DFT results

orthorhombic Fe2GaN3(010) surface (Imm2), t_film = 9.4 Å by PET-OMat-S (machine-learned potential) => surface energy per unit area 1.52 J/m²
PtNi3, thin (111)-oriented layer, thickness ≈ 8 Å, Ge substituted for the outermost Pt by DFT-r2SCAN (remark: doubtful) => electron work function 5.07 eV
rhombohedral Ti2CN(11-20) surface (R-3m), t_film = 9.0 Å by DFT-PBEsol => surface energy per unit area 3.53 J/m²
trigonal W4S7Te (P3m1), Bi on the W site (site 2 of 4), doped with 25% bismuth by PBE+D3(BJ) => lattice parameter along the a axis 3.291 Å, lattice constant c 25.08 Å, average distance from the dopant site to its 6 nearest neighbors 2.701 Å, volume change per atom 8.183 %
monoclinic HfSn2Se6 (C2/m) by PET-OMat-S+D3(BJ) (machine-learned potential) => lowest optical-branch frequency at the BZ center (negative for an imaginary mode) 33.22 1/cm
trigonal Ge2SbAuTe5 (P3m1) by DFT-PBE => lattice parameter along the a axis 4.248 Å, lattice constant c 16.09 Å, volumetric mass density 7.279 g/cm³, mean nearest-neighbour (NN) spacing 2.945 Å, closest atom–atom distance 2.816 Å
hexagonal Ti2SiGe(010) surface (P-6m2), t_film = 7.0 Å by PET-OMat-S (machine-learned potential) => surface energy per unit area 1.37 J/m²
triclinic Ge11Si (P1), P on the Ge site (site 7 of 11), 1 out of 22 by PET-MAD-S 1.6 (machine-learned potential) => energy of substitution 0.43 eV
trigonal In4Te2SeS (P3m1), Sb on the S site, 1 out of 4 by PBE+D3(BJ) => lattice parameter along the a axis 4.178 Å, lattice constant c 16.99 Å, average distance from the dopant site to its 3 nearest neighbors 2.792 Å, volume change per atom 1.897 %
MgAg2Al (Fm-3m), (110) surface, 4.6 Å film by DFT-PBE => mean nearest-neighbour (NN) spacing 2.794 Å, vertical distance between the film's topmost and bottommost nuclei 2.572 Å, closest atom–atom distance 2.761 Å
hexagonal HfTi2(11-20) surface (P-6m2), t_film = 11.6 Å by DFT-PBEsol => surface energy per unit area 2.11 J/m²
PbZnSSe (P63mc), (10-10) surface, 3.4 Å film by DFT-r2SCAN => EA 3.67 eV